| Formula | Symmetry | Functional | Result |
|---|---|---|---|
| SrAuZnGe2 | I-4m2 | r2SCAN | shortest Ge–Ge distance 2.51 Å; minimum gold–germanium bond distance d_min 2.62 Å; minimum zinc–germanium bond distance d_min 2.62 Å; minimum strontium–germanium bond distance d_min 3.35 Å |
| LaGaPo2 | R-3m | r²SCAN+rVV10 | calculated E_g^dir 1.36 eV; calculated band gap including spin-orbit coupling 0.32 eV |
| Ir3Ga2Al | P4/mmm | r2SCAN | avg. Bader vol. (Ir) 19.5 Å³; avg. Bader vol. (Ga) 9.7 Å³; avg. Bader vol. (Al) 4.2 Å³ |
| CaRh6SiSb3 | P-6m2 | r2SCAN | number of electrons in occupied 4d states per Rh atom 8.5; DOS-weighted average of E − E_F over occupied Rh 4d states -2.79 eV; number of electrons in occupied 3p states per Si atom 2.6; DOS-weighted average of E − E_F over occupied Si 3p states -4.58 eV; number of electrons in occupied 5s states per Sb atom 1.5; DOS-weighted average of E − E_F over occupied Sb 5s states -10.55 eV |